Computed values

Formula  Space group  Case  Method  Remark  Surface energy γ [J/m²]
(110)-oriented K2NiO2 surface  I4/mmm  5.5 Å thick layer  PBEsol  -  0.2
(11-20)-oriented ordered InP0.25Sb0.75 surface  R3m  11.2 Å thick layer  PBEsol  -  0.4
(010)-oriented Cu2SiTe3 surface  Cc  6.2 Å thick layer  r²SCAN  doubtful: it includes the strain energy of another functional's geometry  0.3
(110)-oriented PdAu2Sn4 surface  C2/m  7.8 Å thick layer  MACE-MPA-0 (machine-learned potential)  -  0.5
(010)-oriented ScAgF4 surface  P21/c  10.3 Å thick layer  PBEsol  -  0.5
(110)-oriented Hf5Te4 surface  I4/m  15.0 Å thick layer  r²SCAN  -  0.5
(010)-oriented Y6Rh5Cu surface  Cmmm  7.2 Å thick layer  HISS  doubtful: it includes the strain energy of another functional's geometry  1.4
Ba2As  Fm-3m  (110) surface, 16.4 Å film  vdW-DF2  doubtful: it includes the strain energy of another functional's geometry  0.4
LiAlSe2  I-42d  (110) surface, 8.3 Å film  r²SCAN  -  0.5
Co4Al5Si  C2/m  (010) surface, 4.0 Å film  r2SCAN-L  doubtful: it includes the strain energy of another functional's geometry  1.8
(001)-oriented Nb6Mo5Ru surface  Immm  6.8 Å thick layer  r²SCAN  -  3.0
(11-20)-oriented Co2Ag2Cu surface  R3m  5.3 Å thick layer  SevenNet-l3i5 (machine-learned potential)  -  1.3
(001)-oriented Au2Ag surface  I4/mmm  18.4 Å thick layer  PBEsol  -  1.1
(10-10)-oriented CaMgCu surface  P-62m  13.0 Å thick layer  r2SCAN+D3(BJ)-ATM  -  1.0
(110)-oriented Ce2Ru2Al surface  Cmce  10.1 Å thick layer  SG4  doubtful: it includes the strain energy of another functional's geometry  1.5
(10-10)-oriented Pd6Sn2Si surface  P-62m  18.0 Å thick layer  PBEsol  -  1.4
(110)-oriented anti-rutile Ti2N surface  -  10.4 Å thick layer  BEEF-vdW  doubtful: it includes the strain energy of another functional's geometry  2.5
VMoO5  Cm  (010) surface, 9.3 Å film  r²SCAN  -  0.8
(100)-oriented ordered In0.4Al0.6P0.4As0.6 surface  C2  18.2 Å thick layer  r²SCAN  -  1.1
(010)-oriented ordered In0.2Al0.8P0.2As0.8 surface  Cm  8.1 Å thick layer  r²SCAN  -  0.8
CoAu2Zn5  I4/mmm  (100) surface, 7.9 Å film  HSEsol  doubtful: it includes the strain energy of another functional's geometry  1.3
TiNb  P4/nmm  (001) surface, 12.9 Å film  PBEsol  -  1.7
(10-10)-oriented NbTi2C3 surface  P-3m1  10.7 Å thick layer  OFR2  doubtful: it includes the strain energy of another functional's geometry  3.8
(101)-oriented SrMg4 surface  I4/m  12.8 Å thick layer  PET-OMAD-S (machine-learned potential)  -  0.7